Simulation summary

MgAs2O6 (P-421m)
functional: r²SCAN
cell volume per atom: 9.7 Å^3/atom

arsenic(III) selenide (As2Se3), sheet
functional: HSE06@PBE
ionization energy: 5.36 eV

Cd3ZnSe4 (C2/m)
functional: PBEsol
cell volume per atom: 21.5 Å^3/atom

indium antimonate (InSbO4) (Cmmm)
functional: r²SCAN
bulk modulus: 188 GPa

HfV2Te4 (Cm)
functional: LDA
maximum spin magnetic moment on a single atom: 2.353 μ_B

FeV2S6 (C2/m), [010] axis strained uniaxially by -1%
functional: r2SCAN+D3(BJ)
DOS near E_F (about ±0.2 eV): 0.311 states/eV per atom
elastic strain energy: 0.728 meV/atom
applied uniaxial stress (σ > 0 for tension): -1.505 GPa

HgTa2O6 (P42/mnm)
functional: MACE-MPA-0 (machine-learned potential)
bulk modulus: 178 GPa

Al6AsN5 (P31m)
functional: HSE06
electron effective mass: 0.28 m_0

Ag2As2S7 (C2/m)
functional: TPSS
remark: doubtful: it includes the strain energy of another functional's geometry
E_f: 0.28 eV/atom

WCo3Al2 (P4/mmm)
functional: EAM (force field)
remark: doubtful: it relaxed to a cell whose proportions differ from the given one's by over 8%
cell volume per atom: 13.9 Å^3/atom

Co6PtNi (C2/m)
functional: PBEsol
DOS near E_F (about ±0.2 eV): 1.057 states/eV per atom
spin polarization near the Fermi level: -69.41 %
shear modulus (VRH average): 113.6 GPa
modulus of elasticity (Hill average): 294.7 GPa
maximum spin magnetic moment on a single atom: 1.740 μ_B
ν (Hill average): 0.297

FeRhPt4 (Amm2), at the lattice parameters of FeRhNi4
functional: mBEEF
DOS near E_F (about ±0.2 eV): 0.887 states/eV per atom
spin polarization near the Fermi level: 27.19 %
maximum spin magnetic moment on a single atom: 3.017 μ_B

TaNb2Mo4 (R3m)
functional: SOGGA
DOS near E_F (about ±0.2 eV): 0.996 states/eV per atom

Rb4NiO4 (C2/m)
functional: r²SCAN
unit-cell edge length a: 9.427 Å
b-axis lattice constant: 6.435 Å
c-axis length: 6.136 Å
crystallographic density D_x: 4.300 g cm⁻³
mean nearest-neighbour distance: 2.251 Å
interaxial angle β in the conventional cell: 105.4 °

PtNi (R-3m), no spin
functional: LDA
cell volume per atom: 12.7 Å^3/atom

PdPtNi6 (P-6m2), AFM, alternating (0001) planes
functional: r²SCAN
magnetic moment: 0.11 Bohr magnetons per atom

Ge2SnS3 (Pmmn)
functional: HSE06
remark: doubtful: it includes the strain energy of another functional's geometry
E_f: -0.21 eV/atom

MnRh2In (P4/mmm)
functional: LAK
DOS near E_F (about ±0.2 eV): 0.258 states/eV per atom
mean Fermi velocity ⟨v_F⟩: 6.653 10⁵ m/s
spin polarization near the Fermi level: 12.00 %
maximum spin magnetic moment on a single atom: 3.988 μ_B

GeH8 (I-4m2), under 1 GPa pressure
functional: HSE06+D3
electron effective mass: 1.15 m_0

V4Cr (R-3m), [0001] axis strained uniaxially by -3%
functional: AM05
DOS near E_F (about ±0.2 eV): 1.464 states/eV per atom

TiFeNiZn (F-43m)
functional: PET-OMat-S (machine-learned potential)
remark: without LO-TO splitting
highest Γ-point phonon frequency: 253 cm^-1

YAu2Cu3O6 (C2/m), at the lattice parameters of YBi2Cu3O6
functional: r²SCAN
mean nearest-neighbour distance: 1.925 Å
Au-site bond length averaged over the 6 nearest neighbours: 2.408 Å

FeCo2Sn (P4/mmm)
functional: SevenNet-0 (machine-learned potential)
remark: doubtful: it relaxed to a cell whose proportions differ from the given one's by over 8%
E_f: 0.01 eV/atom

AgPd2Zn (P4/mmm), started as P4/mmm
functional: r2SCAN+SOC
DOS near E_F (about ±0.2 eV): 0.236 states/eV per atom
energy relative to the Fm-3m phase: -58.96 meV/atom